First-principles data

* FrUO3F (Imma): r²SCAN+D4 heat of formation -3.16 eV per atom